Computed values

tetragonal CaSrZnN2 (I4mm) | PET-OMat-S (machine-learned potential) | Hill shear modulus 39.76 GPa | isotropic Young's modulus in the Voigt–Reuss–Hill (VRH) scheme 100.5 GPa | elastic tensor component C11 122.1 GPa | elastic tensor component C12 28.23 GPa | elastic tensor component C13 41.83 GPa | elastic tensor component C33 190.6 GPa